DFT results

With r²SCAN+rVV10, we obtain for C$_{11}$H$_{13}$CrNO$_{5}$S (No. 2) a theoretical energy band gap of 2.29 eV.